| Formula | Theory | Remark | Result |
|---|---|---|---|
| tetragonal AgGaS$_{2}$ (101) contacted by tetragonal BaNb$_{7}$O$_{9}$ (001) | r2SCAN+rVV10 with HSE06 band edges | this method failed a lab check: a barrier's change between two metals on one substrate | Schottky barrier height for electrons 1.10 eV; Schottky barrier height for holes 1.18 eV |
| monoclinic Cu$_{2}$SiS$_{3}$ (010)/TiO$_{2}$ (101) (I4$_{1}$/amd) | r2SCAN+rVV10 | - | ideal work of separation 1.23 J/m2; shortest nearest-neighbour distance across the interface 1.66 Å; interface dipole 0.19 eV |
| Fm-3m Pb(100) on I-42m Zr3GeO8(001) | r2SCAN+rVV10 | this method failed a lab check: work of separation | ideal work of separation 0.39 J/m2 |
| 1L-SnSe$_{2}$/1L-HfSSe | HSE06 with r2SCAN's spin-orbit shift | - | calculated band gap of HfSSe 1.411 eV; calculated band gap of SnSe$_{2}$ 1.452 eV |
| P4mm PbTiO3(210) on I-42m Cu2ZnSiTe4(001) | r2SCAN+rVV10 with HSE06 band edges | - | VBO (PbTiO$_{3}$ relative to Cu$_{2}$ZnSiTe$_{4}$) -1.45 eV; CBO (PbTiO$_{3}$ relative to Cu$_{2}$ZnSiTe$_{4}$) 0.52 eV |
| hexagonal Si$_{3}$N$_{4}$ (10$\bar{1}$0) contacted by cubic MgAg (110) | r2SCAN+rVV10 with HSE06 band edges | this method failed a lab check: a barrier's change between two metals on one substrate | Schottky barrier height for electrons 3.89 eV; Schottky barrier height for holes 1.90 eV |
| cubic LaSn$_{3}$ (110)/cubic SiGe (110) | r2SCAN+rVV10 | - | shortest nearest-neighbour distance across the interface 2.68 Å; interface dipole -0.84 eV |
| monoclinic HfS$_{3}$ (001)/orthorhombic GeF$_{2}$ (101) heterojunction | r2SCAN+rVV10 with HSE06 band edges | - | VBO (HfS$_{3}$ relative to GeF$_{2}$) 0.43 eV; CBO (HfS$_{3}$ relative to GeF$_{2}$) -2.77 eV |
| C15 YNi$_{2}$ (110)/cubic GaAs (110) | r2SCAN+rVV10 | - | shortest nearest-neighbour distance across the interface 2.26 Å; interface dipole -0.60 eV |
| cubic In$_{2}$O$_{3}$ (110)/rhombohedral MgTiO$_{3}$ (10$\bar{1}$4) heterojunction | r2SCAN+rVV10 with HSE06 band edges | - | VBO (In$_{2}$O$_{3}$ relative to MgTiO$_{3}$) 0.77 eV; CBO (In$_{2}$O$_{3}$ relative to MgTiO$_{3}$) -1.89 eV |
| amorphous Sm0.7Sr0.3O1.35 on 4H-SiC | dielectric-dependent PBE0 | a learned potential made the glass; 4f levels left out | calculated E$_{g}$ of the dielectric 4.988 eV |
| monoclinic TaSb$_{2}$ (001)/cubic Y$_{2}$Ti$_{2}$O$_{7}$ (110) | r2SCAN+rVV10 | - | shortest nearest-neighbour distance across the interface 1.93 Å; interface dipole 0.76 eV |
| HfGa$_{3}$–Ge (110) interface | r²SCAN | - | areal energy density of the interface 0.91 J/m2 |
| interface of β-(Al$_{0.75}$Ga$_{0.25}$)$_{2}$O$_{3}$ with β-AlIn$_{0.25}$Ga$_{0.75}$O$_{3}$ on β-Al$_{0.75}$Ga$_{1.25}$O$_{3}$(001) | a dielectric-dependent hybrid + spin-orbit coupling | this method failed a lab check: barrier for holes | VBO (β-(Al0.75Ga0.25)2O3 relative to β-AlIn0.25Ga0.75O3) -0.194 eV |
| WTeS on MoS2 | HSE06 with r2SCAN's spin-orbit shift | - | calculated band gap of MoS$_{2}$ 2.074 eV; calculated band gap of WTeS 1.649 eV |
| Ir (111)–TaN-terminated Ta$_{2}$N ($\bar{1}$2$\bar{1}$1) interface | r2SCAN+rVV10 | this method failed its lab check | ideal work of separation 5.22 J/m2; work of adhesion (limited to the metal's work of cohesion) 5.22 J/m2; Young contact angle θ$_{Y}$ 37 degrees |
| tetragonal CdSnAs$_{2}$ (110)/cubic InP (110) heterojunction | r2SCAN+rVV10 | not checked against measurements | VBO (CdSnAs$_{2}$ relative to InP) 0.38 eV; CBO (CdSnAs$_{2}$ relative to InP) -0.67 eV |
| interface between amorphous Hf$_{0.7}$Ti$_{0.3}$O$_{2}$ and GaN | r2SCAN with hybrid band edges | a learned potential made the glass | VBO (GaN relative to Hf$_{0.7}$Ti$_{0.3}$O$_{2}$) 0.955 eV |
| WSi$_{2}$–Si (001) interface, with segregated B | r2SCAN with HSE06 band edges | this method failed its lab check | Schottky barrier height for electrons 0.61 eV; Schottky barrier height for holes 0.51 eV |
| SnSb2Te4 on In2Se3-oct | r2SCAN+rVV10 with HSE06 band edges | unreliable, as it has next to no gap | CBO (SnSb$_{2}$Te$_{4}$ relative to In$_{2}$Se$_{3}$-oct) 0.776 eV |
| Cr (110)–Y$_{2}$Si$_{2}$O$_{7}$ (111) interface | r2SCAN+rVV10 | the interface didn't stay intact; this method failed a lab check: a work of adhesion's change between two substrates | ideal work of separation 1.72 J/m2; work of adhesion (limited to the metal's work of cohesion) 1.72 J/m2; Young contact angle θ$_{Y}$ 117 degrees |
| cubic GaN (100) contacted by monoclinic Ni$_{5}$Ge$_{3}$ (100) | r2SCAN+rVV10 with HSE06 band edges | this method failed a lab check: a barrier's change between two metals on one substrate | Schottky barrier height for electrons 1.00 eV; Schottky barrier height for holes 2.00 eV |
| monoclinic MgGeO$_{3}$ (110)/tetragonal AgAlS$_{2}$ (101) heterojunction | r2SCAN+rVV10 with HSE06 band edges | - | VBO (MgGeO$_{3}$ relative to AgAlS$_{2}$) -2.91 eV; CBO (MgGeO$_{3}$ relative to AgAlS$_{2}$) -1.51 eV |
| interface of InP with In$_{0.8125}$Ga$_{0.1875}$As$_{0.8125}$P$_{0.1875}$ on InP(001) | HSE06 + spin-orbit coupling | - | CBO (In$_{0.8125}$Ga$_{0.1875}$As$_{0.8125}$P$_{0.1875}$ relative to InP) -0.343 eV; VBO (InP relative to In$_{0.8125}$Ga$_{0.1875}$As$_{0.8125}$P$_{0.1875}$) -0.430 eV; calculated band gap of InP 1.384 eV; calculated band gap of In$_{0.8125}$Ga$_{0.1875}$As$_{0.8125}$P$_{0.1875}$ 0.612 eV |